H_i in amorphous SnO2, 156-atom sample no. 5 by HISS (remark: a learned potential made the glass; the activation energy is too high, to judge by measurements on In-Ga-Zn oxides) => activation energy for long-range migration out of the deepest trap site, charge +1 1.23 eV